{"compound": "[Au(C2H3N3)2(H2O)2]³⁺(aq)", "system": "square planar, singlet, ligand bound by 2 ring N, protonated at ring N ×2; ligand, in any protonation state: 1,2,4-triazole", "method": "ωB97M-V/SMD//B3LYP-D4 with no outer waters", "Au-N(ring) bond order (Wiberg)": 0.50, "lowest Au–OH2 Wiberg bond index": 0.32, "largest Wiberg index between gold and any aqua ligand": 0.34}